{"formula": "CCH2CHC adsorbed on Ru(0001) precovered with 2.0 CN per nm²", "case": "1.02 nm² cell", "xc": "rev-vdW-DF2", "shortest C–Ru bond length between adsorbate and surface [Å]": 1.98, "length of the longest C-C bond within the adsorbed species [Å]": 1.53, "d(C–H) in the adsorbate [Å]": 1.10}